Simulation summary

Compound	Case	Theory	Remark	Result
freestanding monolayer h-BN	one impact of a neutral 25 eV Ar atom, at normal incidence onto a 0 K slab, trajectory passing 0.71 Å from B and 0.73 Å from N, both at the top, depths measured from the host's highest atom, positive downward, negative above	r²SCAN molecular dynamics	one trajectory, not a mean	E_kin of the slab at 1.2 fs 0.00 eV; E_kin of the slab at 7.1 fs 0.00 eV; E_kin of the slab at 13 fs 0.05 eV; E_kin of the slab at 20.4 fs 2.18 eV; E_kin of the slab at 24.6 fs 6.74 eV; E_kin of the slab at 42.6 fs 10.40 eV
α-cristobalite SiO2(101) with 4.9 × 10¹⁴ F atoms/cm²	one impact of a neutral 50 eV Ar atom, incident at 90° to the surface plane, undeflected path 0.67 Å from F and 1.21 Å from Si, respectively 0.9 Å above and 0.6 Å below the highest host atom, depth positive below that atom, target temperature 0 K	r²SCAN molecular dynamics	one trajectory, not a mean	E_kin of the slab at 26.6 fs 22.15 eV; E_kin of the slab at 33.4 fs 21.57 eV; E_kin of the slab at 66.1 fs 16.81 eV; E_kin of the slab at 112.8 fs 18.79 eV; E_kin of the slab at 132.6 fs 18.93 eV; E_kin of the slab at 169.2 fs 19.38 eV